{"formula": "amorphous Ga-Zn oxide (Ga:Zn = 1:5)", "case": "Zn atom (bonded to 4 O; 3.88 Å from the defect) at an O vacancy (charge 0; the missing O was bonded to 1 Ga and 2 Zn; nearest metals Zn at 1.6 Å, Zn at 1.6 Å, Ga at 2.4 Å, Zn at 2.7 Å and Zn at 2.8 Å)", "xc": "HSE06 on r²SCAN geometries", "remark": "such values missed their lab check; a learned potential made the glass", "⁶⁷Zn NQCC (C_Q) [MHz]": -13.2}
{"formula": "polar orthorhombic (space group No. 29) Hf₀.₅Zr₀.₅O₂ co-substituted with La (12.5% of cation sites) and Ti (6.25% of cation sites) plus compensating O-site vacancies (3.12% of O sites)", "case": "fully relaxed, one Hf₁₃Zr₁₃La₄Ti₂O₆₂ special quasirandom structure (SQS), single-domain, x_1 along the long axis and x_3 along P, with P referenced to fluorite", "xc": "hybrid DFT (HSE06)", "remark": "not checked against measurements", "elastic stiffness constant C44 [GPa]": 65, "elastic stiffness constant C55 [GPa]": 53, "elastic stiffness constant C66 [GPa]": 80}
{"formula": "orthorhombic hafnium oxide (HfO₂)", "sg": "Pca2₁", "case": "C(O)–La(Hf), charge 0, spin 1/2, on the O site with 4 Hf at a mean 2.18 Å, about C1 symmetry, nucleus: C with 1 O at 1.41 Å, 3 Hf at 2.14 to 2.57 Å and 1 La at 2.58 Å, part of the defect and with the most spin", "xc": "hybrid DFT (HSE06)", "remark": "the electron may be partly the host's own", "¹³C Fermi contact term a [MHz]": 38.4, "dipolar part of the ¹³C hyperfine interaction, (A∥ − A_iso)/2 [MHz]": 56.6, "spin density integrated over the atom's Voronoi cell [electrons]": 0.601, "site-projected net spin of s character (PAW sphere) [electrons]": 0.016, "p contribution to the site's PAW-sphere spin magnetisation [electrons]": 0.299}
{"formula": "In₂O₃ in the amorphous phase", "case": "O atom (bonded to 4 In; to 3 In without the defect; 3.42 Å from the defect) at an O vacancy (charge +2; the missing O was bonded to 3 In; nearest metals In at 2.1 Å, In at 2.2 Å, In at 2.4 Å, In at 2.8 Å and In at 3.3 Å)", "xc": "DFT (r2SCAN)", "remark": "such values missed their lab check; a learned potential made the glass", "¹⁷O quadrupole coupling constant (C_Q) [MHz]": 3.12, "quadrupolar asymmetry parameter η_Q": 0.38}
{"formula": "Mo substituting for Al at the Σ5 (210)[001] symmetric tilt grain boundary in CsCl-type RuAl", "case": "substituting for Al 2.1 Å from the boundary plane, one solute atom per 1.19 nm²", "xc": "DFT (r2SCAN)", "remark": "not checked against measurements", "ΔE_seg from a substitutional site in bulk RuAl (negative = attractive) [eV]": 0.46}
{"formula": "diamond cubic silicon", "sg": "Fd3̄m", "case": "Au(Si)–Sb(Si), ground-state structure at each charge state q", "xc": "DD-r²SCAN", "remark": "the spin is unsure", "ε(+1/0) − E_v [eV]": 0.30, "linear pressure coefficient of ε(+1/0) − E_VBM [meV/GPa]": -4, "shift per unit pressure of the (+1/0) trap depth measured from the conduction band edge, E_C − E_T [meV/GPa]": -13}
{"formula": "beta-Ga2O3", "sg": "C2/m", "case": "Ca on Ga's site next to Zr on Ga's site, charge +1, spin 1/2, on the Ga site with 6 O at a mean 2.00 Å and the Ga site with 6 O at a mean 2.00 Å, about C1 symmetry, nucleus: Ga with 4 O at 1.80 to 1.91 Å, 1.91 Å from the atom with the most spin", "xc": "PBEsol on HSE06 geometries", "C_Q(⁶⁹Ga) [MHz]": 28.6, "spin density integrated over the atom's Voronoi cell [electrons]": -0.003}
{"formula": "amorphous gallium zinc oxide with an atomic Ga:Zn ratio of 5:1", "case": "O atom (bonded to 3 Ga at 1.78 to 2.09 Å), pristine, quenched model 3", "xc": "HSE06 on r²SCAN geometries", "remark": "such values missed their lab check; a learned potential made the glass", "¹⁷O quadrupole coupling constant (C_Q) [MHz]": 6.03}
{"formula": "aqueous cleavage of the Si-O bond of Si-OH at a corner of the cube Si8O12, whose other corners bear H (a cluster model of SiO2) by water", "case": "pure water, 3 explicit water molecules added, via the associative pathway", "xc": "PBE0-D3(BJ)/SMD//B3LYP-D4", "remark": "this method missed its lab check", "ΔG_PC relative to isolated reactants (T = 25 °C) [kJ/mol]": 13.4}
{"formula": "monolayer MoS₂ with 1.4 H per nm² added", "case": "recoil ejection of H from the surface, 1.239 eV H recoil perpendicular to and away from the surface, outermost site, 1 H–S surface bond, cell area 1.40 nm², 0 K, one run", "xc": "r²SCAN molecular dynamics", "perpendicular kinetic energy E_⊥ of H at 3.93 fs [eV]": 0.56, "perpendicular kinetic energy E_⊥ of H at 10.21 fs [eV]": 0.20, "perpendicular kinetic energy E_⊥ of H at 20.59 fs [eV]": 0.11, "perpendicular kinetic energy E_⊥ of H at 31.17 fs [eV]": 0.08}
{"formula": "the reaction H2O* + I* → HI* + OH* on Si-terminated HfSi(210) (axes b < c < a)", "xc": "harmonic transition-state theory on r²SCAN+rVV10//rev-vdW-DF2", "remark": "the same calculation in rev-vdW-DF2 missed its lab check on barriers; a lower minimum lies just before the saddle", "log₁₀(k_1/s⁻¹), forward step, per site with θ = 1 for each adsorbed reactant, T = 200 °C": 2.2, "log₁₀(k_1/s⁻¹), forward step, per site with θ = 1 for each adsorbed reactant, T = 300 °C": 4.0, "log₁₀(k_1/s⁻¹), forward step, per site with θ = 1 for each adsorbed reactant, T = 400 °C": 5.3}
{"formula": "low-cristobalite SiO₂(101) with 4.9 Si-H per square nanometre", "case": "etch step (*O)3SiH + HF(g) + H2O(g) → (*O)2SiHF + *OH + H2O(g) (HF breaking the Si-O back bond, with H2O as the proton's relay), 1.63 nm² surface cell", "xc": "HSE06-D3(BJ)//r²SCAN+rVV10 with a ωB97M-V cluster correction", "remark": "r2SCAN+rVV10 missed its lab check on barriers", "ΔE‡ relative to the adsorbed reactants [eV]": 0.96, "TS energy relative to isolated reactants [eV]": 0.21, "E(TS) − E(adsorbed products) [eV]": 0.60}
{"formula": "TiI4 adsorbed on Al-terminated γ-TiAl(110) precovered with 6.6 C2H5 per nm²", "case": "surface cell area 1.37 nm²", "xc": "optB88-vdW//rev-vdW-DF2", "remark": "the same calculation in rev-vdW-DF2 missed its lab check on clean surfaces; the surface itself rearranges; the program warned about an electronic state; may include a further rebuilding of the surface; it binds differently on the clean surface", "adsorption energy difference from the bare surface (positive if weaker) [eV]": 0.25}
{"formula": "freestanding GeO₂ thin film with (001) surfaces and 6 cation layers derived from the orthorhombic α-PbO₂-type structure (Pbcn)", "case": "indexing cell 4.3 × 5.3 × 4.8 Å, surface cell 2×1, H₂O coverage per face: 5 per 46 Å²", "xc": "one-shot HSE06 on r²SCAN+rVV10 orbitals and geometries", "remark": "this method missed its lab check; some molecules are loosely bound and turn easily; sensitive to the arrangement of H; the k-mesh can miss a band edge", "bulk-referenced ionization potential (average of the two surfaces) [eV]": 8.17}
{"formula": "aqueous-phase reaction of HF₂⁻ with GeH₂(GeH₃)-GeH₃ (Ge cluster model) that breaks the Ge-Ge bond", "case": "reactants plus 2 explicit H2O, etchant conc. 1 M, direct non-adduct route", "xc": "B3LYP-D4/C-PCM", "remark": "this method missed its lab check; a lower path may exist; ωB97M-V's barriers for Ge and SiGe are far above those from measured etch rates", "Gibbs energy change at 25 °C on going from the structure at the foot of the ωB97M-V barrier to the one at its top [kJ/mol]": 160.2}
{"formula": "fourth transition state in the aqueous cleavage of the Si-O bond of Si(OH)₂F-OSiH₃ (a cluster model of SiO₂) by OH⁻", "case": "6 further explicit waters, etchant at 1 mol/L, associative path; at this point: Si-O breaks", "xc": "ωB97M-V/SMD//B3LYP-D4", "Wiberg bond index of the Si–O bond to the leaving group": 0.21, "intrinsic atomic orbital partial charge on the central silicon atom [e]": 1.93, "IAO charge on the leaving O [e]": -1.04}